compound & space group & theory & E$_{form}$ [eV atom⁻¹] \\
\hline
Ra₃CeSe₇ & Imm2 & r2SCAN+rVV10 & -1.8 \\
CaLa$_{2}$Pd$_{9}$ & P4/mmm & r²SCAN & -0.7 \\
Mn3O2F4 & P42/mnm & r2SCAN+U & -2.5 \\
K$_{3}$RhV$_{2}$O$_{8}$ & P$\bar{3}$m1 & r²SCAN & -2.2 \\
Ce$_{2}$ThPu$_{3}$P$_{6}$ & C2/m & r²SCAN & -1.7 \\
CrMnRu$_{2}$ & Amm2 & r²SCAN & 0.1 \\
CuRe2(NH3)4O8 & P-1 & r2SCAN+rVV10 & -0.9 \\
V$_{6}$O$_{7}$F$_{5}$ & P1 & r2SCAN+U & -2.8 \\
Ni$_{2}$CoS$_{6}$ & C2/m & r2SCAN+rVV10 & -0.3 \\
LaNi2Al5 & Immm & r²SCAN & -0.6 \\
VO$_{2}$F & P1 & r²SCAN & -2.6 \\
Sc4AsSeS2 & P2/m & r²SCAN & -1.9 \\